Calculated properties

Within ωB97M(2) with measured sublimation enthalpies, the reaction WH2Cp2(g) + 5 HCHO(g) → W(s) + 5 C2H2(g) + 5 CO(g) + 6 H2(g) (remark: the same calculation in ωB97M-V missed its lab check) is found to have a ΔH_rxn(298 K) of 9.94 eV. Within transition-state theory on r²SCAN+rVV10, the reaction Ge-Se + H2O → Ge-OH + H-Se of one molecule with one Ge-Se bond in amorphous GeSe2 (at one 2.36 Å bond picked as typical, with the attacked Ge bonded to 4 Se, and the leaving Se to 2 Ge at an angle of 95° to the bond) (remark: not checked against measurements; a learned potential made the glass; may be several orders of magnitude too high; a higher saddle may lie on the way; no tunnelling or back reaction) is found to have a log₁₀ of the elementary-step rate constant in s⁻¹ once the molecule has reached the bond, at 25 °C of -7.6 and a log₁₀ of the pseudo-first-order rate constant per bond in s⁻¹, in equilibrium with gas at 1 bar and 25 °C of -7.6. The Al_{Si}–Be_{Si} pair in 4H-SiC (4H polytype, charge 0, spin 1/2, on the hexagonal site of Si and the quasi-cubic site of Si, about Cs symmetry, nucleus: C with 1 Be at 1.80 Å and 3 Si at 1.87 to 1.89 Å, 3.16 Å from the atom with the most spin) was studied in r²SCAN on HSE06 geometries (remark: the ground state is unsure; may be spin-contaminated), where its net unpaired spin inside the atomic Voronoi polyhedron equals 0.049 electrons. The reaction O-VO(OiPr)2* + H2O + H2O → O-VO(OH)(OiPr)* + iPrOH + H2O (co-reactant's ligand exchange; following O-H* + VO(OiPr)3 → O-VO(OiPr)2* + iPrOH; the grafted V is bonded to one O of the surface) on α-cristobalite SiO2(101) with single silanols (one OH per surface Si) at 4.9 per nm² (cell cross-section 1.63 nm² parallel to the surface) was studied in r²SCAN+rVV10 (remark: not checked against measurements), where its E_coads of both molecules before reaction, negative = bound equals -1.38 eV, its energy of the separated products relative to the separated reactants equals 0.41 eV, its reaction energy at the most stable site found, from separated reactants to separated products equals 0.29 eV, its E_rxn with the gaseous product still adsorbed, relative to the separated reactants equals -0.90 eV and its E_des (both gaseous products together) equals 1.31 eV. the gas-phase protolysis MnCp2 + CH3CH2OH → Mn(CH3CH2O)Cp + CpH was studied in ωB97X-D3(BJ), where its internuclear distance of the reacting H–O bond in the second reactant equals 0.96 angstrom and its BO_Mayer(H–O) of the reacting bond in reactant 2 equals 0.98. Within LAK on r²SCAN geometries, an O atom (bonded to 1 In, 1 Ga and 1 Zn; 3.75 Å from the defect) at an O vacancy (charge +2; the missing O was bonded to 2 In, 1 Ga and 1 Zn; nearest metals Zn at 2.2 Å, Ga at 2.3 Å, In at 2.5 Å, In at 2.5 Å and Ga at 3.2 Å) in In-Ga-Zn oxide (amorphous, 4:1:1 metal atomic ratio) (remark: such values missed their lab check; a learned potential made the glass; includes a lasting rearrangement of the glass) is found to have a ¹⁷O quadrupole coupling constant (C_Q) of 4.77 MHz. The point defect O_{i} in wurtzite GaN (charge state -2) was studied in r²SCAN + T-matrix (remark: not checked against measurements; the defect's scattering is probably a little low; a charged defect's resonance can depend on the cell's size), where its frequency of the lowest phonon-scattering resonance, sharp or broad, determined from scattering phase shifts equals 3.7 THz. The Sc_{Hf}–Cu_{i} pair in monoclinic HfO2 [P21/c] (charge state +2) was studied in r2SCAN, where its 2-atom average of the O net atomic charge (Bader) at 1.6 Å from the defect center equals -1.16 e, its Bader atomic charge at a single O site (distance to defect centre: 2.0 Å) equals -1.36 e, its Bader atomic charge at a single O site (distance to defect centre: 2.4 Å) equals -1.35 e, its Bader atomic charge at a single O site (distance to defect centre: 2.7 Å) equals -1.29 e, its 2-atom average of the O net atomic charge (Bader) at 2.8 Å from the defect center equals -1.18 e and its Bader atomic charge at a single O site (distance to defect centre: 3.0 Å) equals -1.34 e. Within DD-r²SCAN, the Pt_{Si}–Te_{Si} pair in Si-I (total magnetization (μB): 1 for q = +1, 0 for q = 0) (remark: the spin is unsure) is found to have a mass-weighted structural difference ΔQ = (Σ m_i ΔR_i²)^½ between charge states +1 and 0 of 2.84 amu^½ Å and a maximum ionic displacement between the +1 and 0 charge states of 0.14 angstrom. Within r²SCAN+rVV10, the reaction H(g) + SiH3* → SiH2* + H2(g) (abstraction by a radical) at a surface C atom on otherwise H-passivated C(111) diamond surface (C-H at a neighbouring site, 0.88 nm² periodic surface cell) is found to have a R(H-H) in the transition-state geometry, new bond of 2.04 angstrom, a transition-state interatomic distance of the Si–H bond broken in the reaction of 1.49 angstrom and a lower bound on the imaginary frequency of the transition state of 118 cm-1. Within ωB97M-V/SMD//B3LYP-D4 with no outer waters, the aqueous conversion of [Ba(NO3)(OH)(H2O)7] (roughly tricapped trigonal prismatic, singlet, ligand bound by 1 O) to [Ba(NO3)(OH)(H2O)6] (dodecahedral, singlet, ligand bound by 1 O) (balanced by liquid water; ligand, in any protonation state: nitrate) (remark: not checked against measurements) is found to have a standard Gibbs energy difference (products − reactants) at 25 °C of 0.7 kJ/mol. The Sn_{Ge}–Li_{i} pair in diamond-cubic Ge [Fd-3m] (experimental lattice parameters, q = +1, point group C_2v) was studied in HSE06, where its mean Li–Ge distance over 4 neighbors of the defect Li atom in a 64-site cell with one k-point equals 2.546 angstrom. Yttrium diffusion via vacancies in cubic HfN [Fm-3m] (Hf sublattice, paired with V_Hf, rich limits at the elemental references or the onset of spontaneous vacancy formation, other compounds not considered) was studied in PBEsol on r²SCAN geometries (remark: the same calculation in r2SCAN missed its lab check; diffusion in real samples may be far faster), where its Hf-rich activation energy for diffusion via equilibrium vacancies equals 6.70 eV and its N-rich activation energy for diffusion via equilibrium vacancies equals 4.80 eV. Within ωB97M-V/SMD//B3LYP-D4, F⁻-promoted Si–O bond hydrolysis of the SiO2 cluster model Si(OSiH3)3-OH in water (microsolvated by 3 extra waters, 1 mol/L etchant, associative route) (remark: this method missed its lab check; the change with temperature is unreliable) is found to have an activation free energy at 80 °C (largest rise from the reactants or any earlier minimum) of 85.9 kJ/mol and a log₁₀(k_TST/s⁻¹) per bond (80 °C, [etchant] = 1 M) of 0.2. Within G0W0@ωB97X-D3(BJ)//ωB97X-D3(BJ), gaseous MoCl(CO)5 (name: pentacarbonylchloromolybdenum) (remark: not checked against measurements) is found to have an IE of occupied level 13, numbered from the top with degenerate levels merged of 16.6 eV, an IE of occupied level 14, numbered from the top with degenerate levels merged of 16.8 eV, an IE of occupied level 15, numbered from the top with degenerate levels merged of 19.4 eV, an IE of occupied level 16, numbered from the top with degenerate levels merged of 19.8 eV, an IE of occupied level 17, numbered from the top with degenerate levels merged of 23.1 eV and an IE of occupied level 18, numbered from the top with degenerate levels merged of 35.5 eV. The point defect Os_{Al} in alpha-Al2O3 [R-3c] (charge +2, spin 3/2, about C3 symmetry, nucleus: Al with 6 O at 1.84 to 1.98 Å, 3.52 Å from the atom with the most spin, mean of 3 alike) was studied in HSE06, where its net unpaired spin inside the atomic Voronoi polyhedron equals 0.003 electrons, its atomic s spin population ρ_s (PAW sphere) equals 0.001 electrons, its spin-up minus spin-down p occupation in the atom's PAW sphere equals 0.001 electrons and its d-orbital spin population in the atom's PAW sphere equals 0.001 electrons. The N_{O}–N_{O} pair in monoclinic ZrO2 (charge state +2, 3-fold coordinated O site, C1 symmetry) was studied in HSE06 at r²SCAN's lattice (remark: the ground state's spin is unsure), where its length of the defect's N-N bond equals 1.252 angstrom. Within r2SCAN, an O atom (bonded to 3 Zn; to 1 In and 3 Zn without the defect; 1.64 Å from the defect) at interstitial H (charge -1; as a hydroxyl; nearest metals Zn at 2.3 Å, Zn at 2.3 Å, Zn at 2.5 Å, Zn at 2.5 Å and In at 2.6 Å) in amorphous oxide of In and Zn in the atomic ratio 1:5 (remark: not checked against measurements; a learned potential made the glass; it may ionize in a larger cell; metals trap two of the electrons, and in HSE06 such forms are almost never as stable as charge +1; without the cell's charged background, about 0.2 eV higher per unit of positive charge; with the core hole its sign may differ) is found to have an initial-state O 1s core-level shift (CLS) from the mean O binding energy in the defect-free film of -0.23 eV and an initial-state contribution to the O 1s binding energy shift, referenced to the same atom with no defect present of -0.03 eV. The Al_{Si}–V_{O} pair in tetragonal ZrSiO4 [I41/amd] (minimum-energy configuration at every charge state) was studied in HSE06 (remark: the supercell may bias an open shell's anisotropy; not checked against measurements), where its lowest principal elastic dipole moment at charge 0 (positive sign: defect expands the lattice) equals 0.6 eV, its median of the three elastic dipole tensor eigenvalues for the defect with charge 0 (positive when the crystal tends to expand) equals 0.8 eV and its largest eigenvalue of the defect force-dipole tensor at charge 0 (positive when the defect expands the lattice) equals 7.3 eV. An In atom (with a share of the trapped electrons; neighbours O at 2.10, 2.17, 2.21 and 2.33 Å; nearest metal In at 2.90 Å; 1.83 Å from the defect) at an O vacancy with one H 2.5 Å away (charge -1; as H on metal; the missing O was bonded to 3 In and 1 Zn; the metals nearest to the vacant site are In at 1.6 Å, In at 1.8 Å, Zn at 2.7 Å, In at 2.7 Å and In at 3.3 Å) in In-Ga-Zn oxide (amorphous, 5:1:3 metal atomic ratio) was studied in r²SCAN ΔSCF (remark: not checked against measurements; a learned potential made the glass; metals trap two of the electrons, and in HSE06 such forms are almost never as stable as charge +1; without the cell's charged background, about 0.2 eV higher per unit of positive charge), where its In 3d core-level shift (CLS) from the mean In binding energy in the pristine film equals -0.26 eV. Within r²SCAN on r²SCAN+rVV10 geometries, a surface Ta atom (bonded to 10 Ta, and to Cl of the adsorbate; level with the adsorbate-free surface's top heavy atom; one of 3 alike) beside intact adsorbed SiMe3Cl on clean Ta(110) surface (θ = 0.81 nm⁻²) (remark: at best metastable, as a reacted form is lower) is found to have a Ta Bader charge (ground state) of -0.03 e, a Bader charge of Ta with the core hole (hole charge included) of -0.70 e and a spread of initial-state Ta 4f7/2 binding-energy shifts over like sites (maximum minus minimum) of 0.07 eV. Within HSE06 ΔSCF, an added N atom (bonded to 3 Al at 1.82 to 2.00 Å and 1 In at 2.16 Å; 2.6 Å into the amorphous Al2O3 from the interface) at an O vacancy with added N (charge -1; 2.6 Å into the amorphous Al2O3 from the interface) in a stack of amorphous Al2O3 on amorphous InGaZnO4 (remark: atoms' shifts narrowly missed their lab check; one small model of the interface; includes a wider rearrangement of the stack) is found to have a core-level N 1s binding energy (on a scale that puts the mean O 1s line of the amorphous Al2O3 at 531 eV, calibrated to one measured line of each element) of 396.29 eV. Within RPBE ΔSCF on r²SCAN+rVV10 geometries, an N atom (in C8H24N4Ta; bonded to 2 C and Ta; N-C 1.45 Å, N-Ta 2.04 Å) of reacted Ta(NMe2)5 (split into C8H24N4Ta (on Al and Ru), C2H5N (on Al and Ru) and H (on Ru)) on bare RuAl (110) substrate (θ = 1.00 nm⁻²) (remark: not checked against measurements; other products may be lower; the hole is probably overscreened in this small cell; a charge-transfer final state, so the main line may lie higher) is found to have a core-level N 1s binding-energy shift (relative to N bonded to 2 C and Ta in gaseous Ta(NMe2)5, a mean over 5 such atoms, after adding the adsorbate-free surface's work function) of 0.05 eV. Within B3LYP-D4/C-PCM, the first intermediate in Sn–O bond rupture by aqueous HF2⁻ attack on a Sn(OH)F2–OSn(OH)3 cluster representing SnO2 (3 further explicit waters, etchant at 1 mol/L, a path on which the metal first binds the new group; at this point: with the bond whole and a new group other than water on the metal) is found to have a Sn–O distance to the leaving group of 2.131 angstrom. Within r²SCAN+rVV10, a substrate-free Hf0.5Zr0.5O2 film with a thickness of 5 cation layers, cut parallel to the (111) plane of the polar Pca21 crystal (polarization along c, alternating Hf and Zr planes, 4 O per 45 Å² cell on each surface replaced by 2 F each) (remark: not checked against measurements) is found to have a vacuum level difference between the polar faces (positive minus negative) of -0.50 eV and an ionization potential change ΔI compared with the bare slab (bulk valence band top to vacuum level, both faces averaged) of 1.48 eV. Within HSE06 on r²SCAN geometries, a Ga atom (bonded to 4 O; 2.54 Å from the defect) at interstitial H (charge -1; as a hydroxyl; nearest metals Ga at 2.3 Å, Zn at 2.4 Å, Ga at 2.5 Å, Ga at 2.5 Å and Zn at 2.7 Å) in amorphous Ga-Zn oxide (Ga:Zn = 2:1) (remark: such values missed their lab check; a learned potential made the glass; metals trap two of the electrons; includes a lasting rearrangement of the glass) is found to have a nuclear quadrupole coupling constant C_Q of ⁷¹Ga of 13.7 MHz. Within r2SCAN, N on Si's site with added H near the interface of nitrided SiO2 on Si(001) (7.6 Å on the silicon side of interface no. 1) (remark: one site in one model; the passivant doesn't stay bonded at the defect; not checked against measurements) is found to have a hydrogen binding energy (positive when bound, relative to the free atom) for a charge-conserving reaction at q = 0 of 2.95 eV, a dissociation energy to release a free H atom with the Fermi level at the VBM of Si (positive if bound) of 2.86 eV, a H detachment energy to a free atom (electron chemical potential at Si midgap, positive if bound) of 2.95 eV and a binding energy referenced to a single H atom in vacuum (n-type limit with E_F at the Si CBM, positive for exothermic binding) of 2.87 eV. Within r2SCAN, Ta diffusion along the Σ5 (310)[001] symmetric tilt grain boundary in bcc Mo (remark: this method missed its lab check) is found to have an activation enthalpy of diffusion in the [1-30] direction, including any defect formation enthalpy of 3.62 eV. An O atom (bonded to 1 Al at 1.76 Å, 1 Ga at 1.85 Å and 1 Mg at 1.99 Å; bonded to the added Mg; 0.5 Å into the amorphous Al2O3 from the interface) at a Ga dangling bond (backed by two As and one O) with Mg in place of the Ga (charge 0; at the interface) in a stack of Al2O3 on GaAs(001) with Ga termination was studied in HSE06 (remark: one small model of the interface; includes a wider rearrangement of the stack; atoms move off their sites; the defect has rebonded away from its first site), where its ground-state IAO charge of O equals -1.00 e. Within HSE06, the Hf_{Si}–Hf_{Si} pair in β-Si3N4 (charge -1, spin 1/2, about C1 symmetry, nucleus: Si with 4 N at 1.67 to 1.76 Å, 2.99 Å from the atom with the most spin) (remark: the isotropic part lacks core polarization) is found to have a smallest-magnitude principal value of the ²⁹Si hyperfine tensor of -10.7 MHz, a ²⁹Si hyperfine parameter A_2 (principal values ordered by magnitude) of -11.1 MHz and a ²⁹Si A-tensor eigenvalue of greatest magnitude of -12.1 MHz. Ta_i in amorphous Al2O3 (charge q = +1, E_F − E_VBM = E_g/2, mean of the per-cell minimum-energy sites) was studied in DD-PBE0 on r²SCAN geometries (remark: not checked against measurements; a learned potential made the glass), where its E_sol (ref. free Ta atom) equals -5.00 eV. The reaction OH* → O* + H* (ligand's decomposition on a metal; following H2O → OH* + H) on Co(0001) clean surface (cell cross-section 0.84 nm² parallel to the surface) was studied in rev-vdW-DF2//r²SCAN+rVV10 (remark: not checked against measurements), where its activation energy equals 0.99 eV and its reverse barrier equals 1.13 eV.